Computed values

Formula & Space group & System & Method & Remark & Result \\
\hline
P-doped ZnO (P63mc, 6.25% of Zn sites substituted, 2.6×10²¹ cm⁻³) & - & supercell with periodic neutral dopants, lattice constants from r2SCAN for the undoped host, m site, no spin-orbit & TASK on r²SCAN geometries & the same calculation in HSE06 missed its lab check & optical band gap widening of the undoped host with the same number of electrons in the rigid-band model 1.948 eV; optical effective mass for the same electron doping modeled by a rigid Fermi-level shift in the undoped host 0.559 mₑ; unscreened plasma frequency ħω_p (rigid-band model of the undoped host, same electron density) 2.55 eV \\
amorphous Si2N2O with surface concentrations [NH2] = 1.7 nm⁻², [OH] = 3.4 nm⁻² and [NH] = 3.4 nm⁻² & - & etch step (*NH)2(*O)SiF + H2O(g) → (*NH)2SiF(OH) + *OH (H2O breaking the Si-O back bond), initial-state bond distances at the Si site: 1.59 Å to F, 1.64 Å to O, 1.69 and 1.71 Å to N, with the 1.64 Å bond breaking, surface cell of 1.18 nm² & transition-state theory on r²SCAN+rVV10 & this method missed its lab check on barriers; a lower path may exist; its edge-sharing tetrahedra may be unusually reactive; one patch of a glass that a learned potential made; one site of one small amorphous model; the surface is metastable, as it has a lower form & log10 of the reaction rate per free site in s⁻¹ from the gas phase at 1 Torr and 25 °C -20.5; log10 of the reaction rate per free site in s⁻¹ from the gas phase at 1 Torr and 250 °C -10.8; log10 of the reaction rate per free site in s⁻¹ from the gas phase at 1 Torr and 600 °C -5.5; log10 of the forward rate constant (s⁻¹) at 25 °C, starting from the adsorbed reactant -18.4; log10 of the forward rate constant (s⁻¹) at 250 °C, starting from the adsorbed reactant -5.0; log10 of the forward rate constant (s⁻¹) at 600 °C, starting from the adsorbed reactant 2.1 \\
Si dangling bond (backed by three O) with added F near the interface of nitrided SiO2 on Si0.75Ge0.25(110) strained to Si & - & 6.1 angstroms inside the SiO2 (amorphous) from interface 1 & HISS & one site in one model; the site was built around H, so may be tight; a lower structure may be missing; not checked against measurements & passivation reaction energy relative to F2 molecules, with the Fermi level at Si0.75Ge0.25 midgap (negative if exothermic) -6.43 eV; defect passivation reaction energy from HF evolving 1/2 H2, exothermic negative, EF at midgap of Si0.75Ge0.25 -3.39 eV \\
reactant adduct in the vapor-phase ligand-exchange step MoOCl3 + Al(C2H5)3 → MoO(C2H5)Cl2 + Al(C2H5)2Cl & - & spin multiplicity 2 & r²SCAN-D4//ωB97X-D3(BJ) & not checked against measurements & enthalpy relative to the separated reactants at 298 K -55.7 kJ/mol \\
amorphous In-Ga oxide (In:Ga = 1:5) & - & Ga atom (bonded to 5 O; to 4 O without the defect; 2.72 Å from the defect) at interstitial H (charge -1; as a hydroxyl; nearest metals Ga at 2.4 Å, Ga at 2.5 Å, Ga at 2.5 Å, Ga at 2.7 Å and Ga at 2.8 Å) & DFT-r2SCAN & not checked against measurements; a learned potential made the glass; metals trap two of the electrons, and in HSE06 such forms are almost never as stable as charge +1; without the cell's charged background, about 0.2 eV higher per unit of positive charge; with the core hole its sign may differ & Ga 1s XPS binding energy shift (initial-state approximation) referenced to the mean of all Ga sites in the defect-free film 0.03 eV; Ga 1s binding energy shift in the initial-state approximation, relative to the same atom without the defect -0.41 eV \\
TiB2 (titanium diboride) & P6/mmm, #191 & Pt incorporated on the B sublattice (PtB), element-rich limits at μi = μi(pure element) or where a vacancy formation energy reaches zero, other compounds neglected & DFT-r2SCAN & not checked against measurements; may not be converged with the cell's size & heat of solution of bulk platinum at the Ti-rich limit 3.80 eV; heat of solution of bulk platinum at the B-rich limit 5.49 eV \\
monoclinic zirconia & - & Ga–Ga complex (GaZr–GaZr), charge -1, spin 1/2, about C1 symmetry, nucleus: O with 2 Zr at 2.02 to 2.04 Å and 1 Ga at 2.07 Å, 2.56 Å from the atom with the most spin & DFT-HSE06 & this charge is never the stable one & oxygen-17 hyperfine interaction tensor eigenvalue closest to zero -0.08 MHz; ¹⁷O principal hyperfine coupling constant (middle by magnitude) -0.20 MHz; principal component of A(¹⁷O) with the largest absolute value -23.9 MHz; core contribution to the ¹⁷O Fermi contact term 6.41 MHz \\
tantalum aluminum carbide Ta2AlC & P6_3/mmc, #194 & vacancy-mediated migration of Fe, on the Al sublattice, in a pair with one Al vacancy & optB86b-vdW on r²SCAN geometries & not checked against measurements; activation energies built on it missed their lab check & migration energy in the (001) plane 0.79 eV; energy of the highest solute–vacancy exchange transition state above the lowest-energy solute–vacancy pair 0.79 eV \\
rutile GeO2 & P42/mnm & Ru on Ge's site, net spin 3 μB at charge +1 and 2 μB at charge 0 & DD-r²SCAN + one-dimensional multiphonon theory with HSE06 coupling & other routes probably dominate; such values missed their lab check badly, and real capture can be far faster & hole-capture cross section of the 0 charge state at 300 K, direct multiphonon process 9.9e-24 cm² \\
amorphous In-Ga-Zn-O (In:Ga:Zn = 1:3:6) & - & Zn atom (bonded to 4 O at 1.91 to 2.01 Å), melt-quench model no. 8, without defects & DFT-r2SCAN & such values missed their lab check; a learned potential made the glass; the sign means little, as η is near 1 & C_Q(⁶⁷Zn) -21.2 MHz; quadrupolar asymmetry 0.92 \\
Si (silicon) & - & Al–Te complex (AlSi–TeSi), charge 0, spin 1/2, about C3v symmetry, nucleus: Si with 4 Si at 2.35 to 2.36 Å, 5.77 Å from the atom with the most spin, mean of 3 alike & PBEsol on HSE06 geometries & the cell is far too small for this state; the isotropic part lacks core polarization & Fermi-contact hyperfine coupling a for silicon-29 -23.0 MHz; anisotropic HF interaction constant b for ²⁹Si (defined by A∥ = a + 2b) -0.16 MHz \\
MoOCl4 adsorbed on Mo(110) precovered with 10.7 CO per nm² & - & 1.12 nm² cell & RPBE//rev-vdW-DF2 & the same calculation in rev-vdW-DF2 missed its lab check on clean surfaces; a pose with a barely broken bond is lower; an adsorbed state may be short-lived; it may split as it lands; it binds differently on the clean surface & change in adsorption energy relative to the clean surface (positive = weaker binding) 4.04 eV \\
Hf0.5Zr0.5O2:(Y,W) in the polar Pca2₁ phase, on 12.5% and 6.25% of cation sites respectively & - & unstressed, a single quasi-random Hf13Zr13Y4W2O64 supercell, uniform P reversal in which polar and spacer layers trade places & HSE06 on r²SCAN+rVV10 geometries & not checked against measurements & polarization switching barrier 20.4 meV per formula unit \\
a-GaZnO (Ga:Zn = 2:1) & - & Ga atom (neighbours O at 1.83, 1.84, 1.91, 1.92 and 2.32 Å; nearest metal Zn at 3.08 Å; 4.8 Å from the defect) at an O vacancy holding one H (charge 0; as H on metal; the missing O was bonded to 2 Ga and 2 Zn; nearest metals Zn at 1.9 Å, Ga at 2.0 Å, Zn at 2.4 Å, Ga at 2.4 Å and Zn at 3.4 Å) & DFT-r2SCAN & a learned potential made the glass; it may ionize in a larger cell; this form is never the stable one in HSE06 & atomic s spin population ρs in the PAW sphere 0.007 electrons; on-site p spin magnetisation within the PAW radius 0.005 electrons; nd↑ − nd↓ in the atom's PAW sphere 0.001 electrons \\
bilayer of a-HfO2 on top of a-SiO2 & - & added O atom (bonded to 1 Si at 1.62 Å and 2 Hf at 2.14 to 2.30 Å; 0.3 Å into the amorphous SiO2 from the interface) at interstitial O (charge -2; 0.3 Å into the amorphous SiO2 from the interface) in a stack & HSE06 ΔSCF & atoms' shifts narrowly missed their lab check; one small model of the interface; includes a wider rearrangement of the stack; atoms move off their sites; includes this model's interface dipole & O 1s core-level shift with respect to the mean binding energy in the interior of a-HfO2 without the defect 0.53 eV \\
indium aluminum phosphide InAlP2 & P-4m2, #115 & Nb incorporated on the In sublattice (NbIn) & DFT-HSE06 & less sure for a partly filled d or f shell; a charge may not be stable & (2+/+) CTL above the VBM 0.11 eV; (2+/+) CTL below the CBM 2.15 eV; (0/-) CTL above the VBM 2.16 eV; (0/-) CTL below the CBM 0.10 eV \\
amorphous In-Ga-Zn-O (In:Ga:Zn = 2:1:3) & - & In atom (bonded to 5 O; 3.19 Å from the defect) at an O vacancy (charge +2; the missing O was bonded to 2 In and 1 Zn; nearest metals Zn at 2.3 Å, In at 2.3 Å, In at 2.8 Å, In at 3.1 Å and In at 3.2 Å) & DFT-r2SCAN & such values missed their lab check, which had only other elements; a learned potential made the glass & ¹¹⁵In NQCC (C_Q) -248 MHz; quadrupolar asymmetry 0.41 \\
unmodified titanium (0001) & - & ordered monolayer of the phosphonic acid C18H39O3P (R-PO(OH)2 → RPO3H* + ½ H2, R = octadecyl), Γ = 3.85 molecules nm⁻², 2/cell & rev-vdW-DF2 & this kind of calculation missed its lab check; r2SCAN+rVV10's magnetism here may be an artefact; such changes were mostly too negative; a packing that reacted further is lower, so the layer may not last; without spin, though the layer may be magnetic & overlayer-induced change in work function ΔW -2.23 eV \\
N_O defect near the interface between amorphous Al2O3 and the amorphous InGaZn4O7 beneath it & - & mixed Al/Ga/Zn coordination (1/2/1), 1.0 Å inside a-InGaZn4O7 from interface 1 & TASK & one site in one model; one charge is only metastable; the glass itself may hold the carrier; includes a wider rearrangement of the stack; the same calculation in HSE06 missed its lab check & defect level (+1/0) above EV of a-InGaZn4O7 -0.33 eV \\
amorphous In-Ga-Zn-O (In:Ga:Zn = 1:2:1) & - & Zn atom (neighbours O at 1.93, 1.93, 2.07, 2.09 and 2.26 Å; nearest metal Ga at 2.93 Å; 2.7 Å from the defect) at interstitial H (charge +1; as a hydroxyl; nearest metals In at 2.6 Å, Zn at 2.7 Å, In at 2.8 Å, Zn at 2.9 Å and In at 3.0 Å) & HSE06 ΔSCF on r²SCAN geometries & not checked against measurements; a learned potential made the glass; without the cell's charged background, about 0.2 eV higher per unit of positive charge & Zn 2p core-level binding energy shift relative to the Zn average in the defect-free film -0.09 eV \\
hydroxylated wz-ZnO(0001) (5.6 μ-OH nm⁻²) & - & In atom (in C2H7InNO; bonded to O and N, and to 2 O of the surface) of the adsorbed product of the step O-In(NMe2)2* + H2O → O-In(NMe2)(OH)* + HNMe2 (earlier: In(NMe2)3 monomer binds at O-H and loses NMe2 as HNMe2), surface coverage 0.92 nm⁻² & PBEsol ΔSCF on r²SCAN+rVV10 geometries & not checked against measurements; the slab has an unscreened polarization field; the product may have lower forms & core-level In 3d5/2 binding-energy shift (relative to In bonded to 3 N in gaseous In(NMe2)3) -2.66 eV \\
reaction cyclo[CH(SiH2)CHCHCHCH]* → cyclo[CH(SiH)CHCHCHCH]* + H* on Mo/Si-terminated tetragonal MoSi2(110) & - & - & rev-vdW-DF2 & not checked against measurements & reaction energy for separately adsorbed reactants and products 0.14 eV \\
interstitial Ti in a-SiOₓ with stoichiometry parameter x = 1.5 & - & charge state q = 0, lowest-energy site per supercell, averaged over supercells & DFT-r2SCAN & this method missed its lab check; the glass is a bond-switching model & d_min(Ti–X), X = any neighbouring atom 1.86 Å \\
CH3C(CH)CHC(CH2)CH3 on O/Ru(10-15) at an O precoverage of 13.3 atoms/nm² & - & 1.35 nm² of surface per periodic cell & RPBE//rev-vdW-DF2 & the same calculation in rev-vdW-DF2 missed its lab check on clean surfaces; the layer rearranges into a higher form than its reference, and a lower one may exist; the search may have missed a lower arrangement of the layer & formation energy with CH4(g) and H2(g) as reference states 10.52 eV; change in adsorption energy relative to the clean surface (positive = weaker binding) 3.59 eV \\
AlSb:Sn (F-43m, N_Sn = 2.7×10²⁰ cm⁻³, 1.56% of Al sites) & - & neutral dopants in a periodic supercell, lattice constants fixed at the undoped r2SCAN+rVV10 values, without SOC & LAK on r²SCAN geometries & not checked against measurements & host-core-aligned shift of the valence band maximum (VBM) with doping -0.010 eV; spectral weight PKm(k) of the valence band edge state 100 %; proportion of the VBM wavefunction residing on Sn 0.5 %; Ev(minority spin) − Ev(majority spin) 0.004 eV; CBM energy of the doped crystal relative to the pristine CBM, after alignment at the host cores -0.031 eV; Bloch character retained by the conduction band edge 59 % \\
an intermediate of the gas-phase silylation Rh(hfac)(CO)2 + SiHCl3 → Rh(SiCl3)(CO)2 + Hhfac & - & singlet, whose only reacting bonds are the old Rh-O and the new Rh-Si; Hhfac: hexafluoroacetylacetone (enol), hfac: hexafluoroacetylacetonate & r²SCAN-D4//ωB97X-D3(BJ) & not checked against measurements & enthalpy relative to the separated reactants at 298 K -12.2 kJ/mol \\
NiSi2 (nickel disilicide) & Fm-3m, #225 & Ag incorporated on the Ni sublattice (AgNi), element-rich limits at μi = μi(pure element) or where a vacancy formation energy reaches zero, other compounds neglected & DFT-r2SCAN & not checked against measurements & heat of solution of bulk silver at the Ni-rich limit 3.26 eV; heat of solution of bulk silver at the Si-rich limit 2.92 eV \\
reaction ScCp3* → Sc(cyclo[CCHCHCHCH])Cp2* + H* on Al/Sc-terminated Al3Sc(111) precovered with 2.5 (Cp) per nm² & - & 2.03 nm² of surface per periodic cell & r²SCAN+rVV10//rev-vdW-DF2 & the same calculation in rev-vdW-DF2 missed its lab check on clean surfaces' barriers; the surface itself rearranges; an adsorbed state may be short-lived; only an estimate, as no saddle converged & activation energy (Ea) relative to the adsorbed reactant state 0.94 eV \\
TaN (tantalum nitride) & P-62m, #189 & interstitial Au (Au_i) diffusion & PBEsol on r²SCAN geometries & not checked against measurements & diffusion barrier along [001] 3.23 eV; upper bound on the 3D migration barrier 3.70 eV; energy of the true interstitial relative to the lowest-energy configuration, in which it occupies a host site 0.77 eV; activation energy for migration as a true interstitial, with no stop on a host atom's site 2.93 eV \\
amorphous InGaZnO4 bearing 6.9 OH groups per square nanometer & - & surface Ga atom (bonded to 4 O, and to N of the adsorbate; 1.1 Å below the adsorbate-free surface's top heavy atom) beside the adsorbed product of the step O-Ga(NMe2)2* + H2O → O-Ga(NMe2)(OH)* + HNMe2 (earlier: Ga(NMe2)3 monomer binds at O-H and loses NMe2 as HNMe2), surface coverage 0.86 nm⁻² & r²SCAN on r²SCAN+rVV10 geometries & one small patch, and a learned potential made the glass; the surface is metastable, as it has a lower form; the product may have lower forms & atoms-in-molecules (AIM) charge on Ga in the ground state 1.87 e; net Bader charge of the core-ionized gallium atom, core-hole charge included 2.24 e \\
the reaction AlClF2* → AlF2* + Cl* on Al-terminated NiAl(100) & - & - & rev-vdW-DF2 & - & TS Al···Cl distance (bond cleavage) 3.37 Å; ν‡ (magnitude of the imaginary frequency, fixed slab) 72 cm⁻¹; q_ads(TS), net Bader charge -1.60 e; ΔZPE‡ (forward) -0.02 eV \\
hydrolysis of B-N in B(OH)2-NHBH2 (boron nitride cluster model) by H2O, H3PO4-assisted, in aqueous solution & - & 3 extra explicit H2O, [etchant] = 1 M, associative pathway & ωB97M-V/SMD//B3LYP-D4 & this method missed its lab check & ΔG for forming the first intermediate, an adduct, from the separate reactants at 25 °C 59.2 kJ/mol \\